compound & space group & case & functional & remark & result \\
\hline
lanthanum silver nitride La2AgN & Cmcm, #63 & (101) face & r2SCAN meta-GGA & perhaps lowered by a distortion & specific surface energy 0.88 J/m² \\
pyrochlore La2Hf2O7 & Fd-3m & - & r2SCAN, Reuss's bound at 300 K & - & r2SCAN-calculated K$_{Reuss}$ at 300 K 168.9 GPa \\
Ru3Ga & P4/mmm & - & r2SCAN meta-GGA & - & calculated band gap 0.00 eV \\
MoRu$_{6}$Ga$_{5}$ & Cmmm & - & r2SCAN meta-GGA & - & formation energy -0.34 eV atom⁻¹ \\
Ni3RhGe8 & Pm-3m & - & r2SCAN meta-GGA & - & density ρ 7.59 g/cm^3; E$_{compound}$ − E$_{competing}$ phases 67 meV atom⁻¹; cohesive energy 4.35 eV atom⁻¹; Fermi-level density of states 0.36 per eV per atom \\
Sc$_{8}$Ni$_{7}$CuP$_{8}$H & Pm & NM calculation & r2SCAN meta-GGA & - & formation energy -1.17 eV atom⁻¹ \\
In$_{15}$CrSe$_{16}$S$_{8}$ & Cm & - & r2SCAN+rVV10 & the magnetic order is undecided & max. atomic moment 2.64 μB; μ_0M_s 0.03 T; energy of the lowest non-ferromagnetic order relative to the ferromagnetic state 0.0 meV per magnetic atom \\
Sb(N3)3 & R-3 & - & r2SCAN+rVV10 & - & density ρ 2.94 g/cm^3; E$_{compound}$ − E$_{competing}$ phases 614 meV atom⁻¹; cohesive energy 4.02 eV atom⁻¹ \\
Fe$_{8}$Co$_{2}$Ge & C2/m & - & r2SCAN meta-GGA & 29% if the elements aren't told apart & Wulff area fraction of the main facet family 16 % \\
GaRuO4 & P21/c & - & r2SCAN meta-GGA & - & density ρ 6.29 g/cm^3; E$_{compound}$ − E$_{competing}$ phases 5 meV atom⁻¹; cohesive energy 4.88 eV atom⁻¹ \\
TlMn$_{4}$S$_{8}$ & R$\bar{3}$m & - & r2SCAN meta-GGA & - & mean atomic volume 23.7 Å3/atom \\
Tm$_{2}$S$_{3}$ & P2$_{1}$/m & - & r2SCAN meta-GGA & 4f moments left out & net magnetization 0.00 μB per atom \\
Mo$_{2}$AlC MAX phase(10$\bar{1}$0) surface & P6$_{3}$/mmc & - & r2SCAN meta-GGA & - & specific surface energy 1.93 J/m² \\
AgCdGaTe$_{3}$ & Cm & - & r2SCANh & - & calculated band gap 0.79 eV \\
MgGa$_{2}$GeN$_{4}$ & Pmn2$_{1}$ & - & r2SCAN meta-GGA & - & bulk elastic modulus 180 GPa \\
TaFePt$_{2}$ & I4/mmm & - & r2SCAN meta-GGA & - & lowest antisite pair formation energy 0.78 eV \\
PdCrTiO$_{6}$(110) surface & P4$_{2}$nm & - & r2SCAN+U & - & E$_{ads}$(CO) on a metal or metalloid ion -0.52 eV \\
ZnSO$_{4}$(110) surface & F$\bar{4}$3m & - & r2SCAN+rVV10 & - & specific surface energy 0.34 J/m² \\
TmAlS$_{3}$ & Ama2 & - & HSE06+D3 & - & density ρ 4.13 g/cm^3; E$_{compound}$ − E$_{competing}$ phases 88 meV atom⁻¹ \\
Zn$_{2}$InSbO$_{6}$ & R3 & - & HSE06 hybrid DFT & - & calculated band gap 3.06 eV \\
Ag$_{2}$MgSiS$_{4}$ & Pc & elements: metals & r2SCAN meta-GGA & - & lowest antisite pair formation energy 0.33 eV \\
LaIr3Ge2 & P6/mmm & - & r2SCAN+rVV10 & - & mean atomic volume 17.5 Å3/atom \\
hausmannite (Mn$_{3}$O$_{4}$) & - & - & r2SCAN meta-GGA & - & μ₀M (noncollinearity allowed) 0.00 T; ΔE = E(FM) − E(lowest order, noncollinear included) 85 meV per magnetic atom \\
S$_{8}$O(010) surface & Pca2$_{1}$ & - & r2SCAN+rVV10 & - & specific surface energy 0.15 J/m² \\